DFT results

Compound  Symmetry  Case  Functional  Result
TaPd  P4/nmm  As substituting for Ta, 1 in 16  r²SCAN+SOC  density of states within about 0.4 eV of the Fermi level 0.499 states/eV per atom
HfNiP  P-6m2  Cu substituting for Ni, 1 in 12  r²SCAN+rVV10  density of states within about 0.4 eV of the Fermi level 0.445 states/eV per atom
Mg9AgIn2 intermetallic  P4/mmm, no. 123  Sn on the In site (SnIn), 1/8 substitution  DFT (r2SCAN)  density of states within about 0.4 eV of the Fermi level 0.376 states/eV per atom
MnPt4Ni4 intermetallic  I4/mmm, no. 139  -  hybrid DFT (HSE06)  density of states within about 0.4 eV of the Fermi level 0.396 states/eV per atom; spin polarisation near the Fermi level -6.33 %; largest spin moment on one atom 4.121 μB
Sc4SbS3  P63/mmc, no. 194  Pb on the Sb site (PbSb), 1/6 substitution  hybrid DFT (HSE06)  density of states within about 0.4 eV of the Fermi level 0.429 states/eV per atom
Pt2AgGa2  P4/mbm  -  rev-vdW-DF2  density of states within about 0.4 eV of the Fermi level 0.234 states/eV per atom
magnesium rhodium gallium boride Mg2Rh5GaB2  P4/mbm, no. 127  Al on the B site (AlB), 1/8 substitution  DFT (r2SCAN)  density of states within about 0.4 eV of the Fermi level 0.275 states/eV per atom
W5Cr3N8  P3m1  C substituting for N (site 1 of 8), 4.17% C  DFT (PBEsol)  density of states within about 0.4 eV of the Fermi level 0.526 states/eV per atom; spin polarisation near the Fermi level 19.13 %; net spin moment of the cell 15.95 μB; largest spin moment on one atom 1.520 μB